A Ti interstitial (Ti_i) in Si2Ti in Fddd (a < b < c) was studied in r2SCAN + transition-state theory with r2SCAN vibrations (remark: this method missed its lab check on diffusion in compounds), where its log10 of the defect's own diffusion coefficient in cm²/s at 300 °C (along b) equals -10.4.
Within RPBE + transition-state theory with r2SCAN vibrations, an Al-site vacancy (V_Al) in Al3Ni5 in Cmmm (a < b setting) (remark: the same calculation in r2SCAN missed its lab check on diffusion in compounds; a lower path may exist) is found to have a log10 of the defect's own diffusion coefficient in cm²/s at 300 °C (along a) of -19.4.
Within RPBE + transition-state theory with r2SCAN vibrations, the Au adatom on Al-terminated fluorite AuAl2(111) (ideal cut, lowest-energy termination) (remark: the same calculation in r2SCAN missed its lab check on pure metals' adatoms; this ideal face wouldn't be stable in equilibrium) is found to have a log10 of the defect's own diffusion coefficient in cm²/s at 300 °C of -7.2, a log10 of the surface mass-transport diffusivity δD in cm³/s at 100 °C (stoichiometric crystal) of -20.3, a log10 of the surface mass-transport diffusivity δD in cm³/s at 300 °C (stoichiometric crystal) of -16.9 and a log10 of the surface mass-transport diffusivity δD in cm³/s at 400 °C (stoichiometric crystal) of -16.0.
the Ir adatom on IrSi(011) (MnP-type, Si-terminated) (lowest-energy termination, no surface reconstruction) was studied in r2SCAN + transition-state theory with r2SCAN vibrations (remark: this method missed its lab check on pure metals' adatoms; the perfect crystal would probably distort at 0 K; a lower path may exist; uses lower magnetic states in which it wasn't relaxed; the crystal distorts easily, so it may depend on the cell), where its log10 of the defect's own diffusion coefficient in cm²/s at 300 °C (along [100]) equals -16.7.
the aluminum vacancy defect on the (110) surface (Al termination) of C2/m-structured CuAl (ideally cleaved surface, lowest-energy termination, cell angle β = 125°) was studied in r2SCAN + transition-state theory with r2SCAN vibrations (remark: this method missed its lab check on pure metals' adatoms; a lower form of the defect may exist; this ideal face wouldn't be stable in equilibrium; the path runs obliquely to this direction), where its log10 of the defect's own diffusion coefficient in cm²/s at 300 °C (across [1-10]) equals -8.0, its log10 of the surface mass-transport diffusivity δD in cm³/s at 100 °C (across [1-10], stoichiometric crystal) equals -23.0, its log10 of the surface mass-transport diffusivity δD in cm³/s at 300 °C (across [1-10], stoichiometric crystal) equals -18.1 and its log10 of the surface mass-transport diffusivity δD in cm³/s at 400 °C (across [1-10], stoichiometric crystal) equals -16.7.
Within r2SCAN + transition-state theory with r2SCAN vibrations, the Hf adatom on the Al-terminated D0_22-Al3Hf(101) surface (lowest-energy termination, no surface reconstruction) (remark: this method missed its lab check on pure metals' adatoms; its lowest form is Hf on Al's site plus Al adatom; a lower path may exist; may include the magnetism of the slab's underside; uses lower magnetic states in which it wasn't relaxed) is found to have a log10 of the defect's own diffusion coefficient in cm²/s at 300 °C (across [010]) of -15.0, a log10 of the surface mass-transport diffusivity δD in cm³/s at 100 °C (across [010], stoichiometric crystal) of -48.1, a log10 of the surface mass-transport diffusivity δD in cm³/s at 300 °C (across [010], stoichiometric crystal) of -34.8 and a log10 of the surface mass-transport diffusivity δD in cm³/s at 400 °C (across [010], stoichiometric crystal) of -31.1.
Within r2SCAN + transition-state theory with r2SCAN vibrations, a Pd-site vacancy (V_Pd) in Pd2Si in P-62m (remark: this method missed its lab check on diffusion in compounds; the vibrations may not be converged with the k-points; the crystal distorts easily, so it may depend on the cell; may be far off, as the crystal is nearly unstable) is found to have a log10 of the defect's own diffusion coefficient in cm²/s at 300 °C (along c) of -9.9.
A Pd-site vacancy (V_Pd) in Al3Pd2 in P-3m1 was studied in RPBE + transition-state theory with r2SCAN vibrations (remark: the same calculation in r2SCAN missed its lab check on diffusion in compounds; a lower path may exist), where its log10 of the defect's own diffusion coefficient in cm²/s at 300 °C (along c) equals -18.9.